Simulation summary

compound	system	method	remark	bond distance of the new Mo-N bond in the final state [angstrom]
a-Si2N2O with mixed termination (1.7 NH2 + 3.4 OH + 3.4 NH per nm²)	reaction Mo(PhEt)2 → Mo(PhEt)* + PhEt (Mo(PhEt)2 = bis(ethylbenzene)molybdenum), slab cell with a surface area of 1.18 nm²	r2SCAN+rVV10	a structure isn't fully relaxed; its edge-sharing tetrahedra may be unusually reactive; one patch of a glass that a learned potential made; the slab has a lower form	2.35